DFT results

PbMgSe2 (space group R-3m)
functional: DFT (r2SCAN)
remark: without LO-TO splitting
maximum zone-center phonon frequency (no LO-TO splitting): 222 cm⁻¹

anti-CdI2-type dititanium oxide (space group P-3m1)
functional: r2SCAN+rVV10, from the Fermi surface
average unscreened plasma frequency: 3.81 eV